Computed values

formula & space group & case & functional & result \\
\hline
rhombohedral Rb$_2$Sn$_2$O$_3$ & R-3m, no. 166 & Bi dopant on a Sn site, x_Bi = 12.5% & r2SCAN & a 6.125 Å; c lattice constant 15.03 Å; average of the 3 shortest interatomic distances from the doping site 2.142 Å; volume change per atom -0.256 % \\
Ca2Ir4InGe3 & C222 & - & r2SCAN & a 5.945 Å; b 5.949 Å; c lattice constant 10.56 Å \\
orthorhombic Mg$_2$ZnO$_3$ & Cmc2$_1$, no. 36 & (100) surface plane, 9.8 Å thick layer & HSEsol & CBM depth below vacuum 2.46 eV \\
Sc5Ge3 & P63/mcm & Ag substituting for Sc (15-fold site), 1 in 20 & r2SCAN & a 7.902 Å; c lattice constant 5.945 Å; average of the 15 shortest interatomic distances from the doping site 3.272 Å; volume change per atom -0.248 % \\
hexagonal Rb$_3$OI & P6$_3$/mmc, no. 194 & neutral Rb-site vacancy, supercell of 30 atoms & HSE06 & theoretical largest energy gap near the Fermi level 1.276 eV; theoretical energy gap between occupied and unoccupied states 0.441 eV; net μ$_{spin}$ per cell 1 Bohr magnetons; largest local spin magnetic moment μ$_{spin}$ 0.480 Bohr magnetons \\
tetragonal ordered Mg$_{0.5}$Zn$_{0.5}$Se & I-42d, no. 122 & (110) surface plane, 8.2 Å thick layer & PBEsol & surface energy per unit area 0.45 J m⁻² \\
ZrPd5Ag2 & I4/mmm & - & PET-MAD-S 1.6 (machine-learned potential) & average volume per atom 16.2 Å³/atom \\
TiSnPt2S8 & P2/m & neutral Sn-on-S antisite (site 4 of 4), 24-atom cell, from the pure elements & r2SCAN+rVV10 & defect formation energy 1.00 eV \\